Simulation summary

Calculations on L12 Pt3Pb with WC yield an average DOS within approximately ±0.2 eV of the Fermi level of 0.308 states/eV per atom and a Fermi velocity averaged over the Fermi surface of 2.901 10⁵ m/s. With DFT (LDA), we obtain for rhombohedral CaAu4Sb2 (space group No. 166) an average DOS within approximately ±0.2 eV of the Fermi level of 0.238 states/eV per atom. Calculations on MoMnFeAl (space group P4mm) (+3.6% biaxial strain in the (100) plane) with MS1 yield an average DOS within approximately ±0.2 eV of the Fermi level of 0.332 states/eV per atom, a Fermi velocity averaged over the Fermi surface of 3.217 10⁵ m/s, an E(ε) − E(0) of 43.64 meV per atom and a ⟨σ∥⟩ (tension positive) of 15.08 GPa. Calculations on CaRh2ZnSi (space group I4mm) (at 5 GPa) with DFT (LDA) yield an average DOS within approximately ±0.2 eV of the Fermi level of 0.232 states/eV per atom. With DFT-r2SCAN, we obtain for rhombohedral indium(I) sulfide (In2S) (space group No. 166) an average DOS within approximately ±0.2 eV of the Fermi level of 0.307 states/eV per atom. Calculations on orthorhombic W2PtPd3 (space group No. 25) with BLYP yield an average DOS within approximately ±0.2 eV of the Fermi level of 0.635 states/eV per atom. Calculations on orthorhombic TiNbRu3Ga (space group No. 38) (-3% uniaxial strain parallel to [001]) with DFT-r2SCAN yield an average DOS within approximately ±0.2 eV of the Fermi level of 0.180 states/eV per atom, an E(ε) − E(0) of 11.94 meV per atom and a longitudinal stress in uniaxial tension (+) or compression (−) of -8.645 GPa. With DFT-HSE06, we obtain for orthorhombic Ti2AgB2 (space group No. 65) an average DOS within approximately ±0.2 eV of the Fermi level of 0.317 states/eV per atom.